Computed values

amorphous Si85Mg15 oxide by r²SCAN+rVV10 (remark: a learned potential made the glass; this method failed its lab check; its conductivities tend to be low) => thermal conductivity (Allen-Feldman, 100 K) 0.471 W/(m K), thermal conductivity (Allen-Feldman, 150 K) 0.654 W/(m K), thermal conductivity (Allen-Feldman, 200 K) 0.780 W/(m K), thermal conductivity (Allen-Feldman, 250 K) 0.871 W/(m K), thermal conductivity (Allen-Feldman, 400 K) 1.03 W/(m K), thermal conductivity (Allen-Feldman, 500 K) 1.09 W/(m K)
amorphous lanthanum aluminum oxynitride (La0.66Al0.34O1.167N0.222) by r²SCAN+rVV10 (remark: a learned potential made the glass; this method failed its lab check; its conductivities tend to be low) => thermal conductivity (Allen-Feldman, 600 K) 0.823 W/(m K)
amorphous Ta0.39Al0.37Zr0.24O2.01 by r²SCAN+rVV10 (remark: a learned potential made the glass; this method failed its lab check; its conductivities tend to be low) => thermal conductivity (Allen-Feldman, 100 K) 0.379 W/(m K), thermal conductivity (Allen-Feldman, 150 K) 0.540 W/(m K), thermal conductivity (Allen-Feldman, 200 K) 0.664 W/(m K), thermal conductivity (Allen-Feldman, 250 K) 0.756 W/(m K), thermal conductivity (Allen-Feldman, 400 K) 0.915 W/(m K), thermal conductivity (Allen-Feldman, 500 K) 0.967 W/(m K)
amorphous Sb59Te23Se18 by r²SCAN+rVV10 (remark: a learned potential made the glass; this method failed its lab check; its conductivities tend to be low) => thermal conductivity (Allen-Feldman, 100 K) 0.153 W/(m K), thermal conductivity (Allen-Feldman, 150 K) 0.159 W/(m K), thermal conductivity (Allen-Feldman, 200 K) 0.162 W/(m K), thermal conductivity (Allen-Feldman, 250 K) 0.163 W/(m K), thermal conductivity (Allen-Feldman, 400 K) 0.164 W/(m K), thermal conductivity (Allen-Feldman, 500 K) 0.165 W/(m K)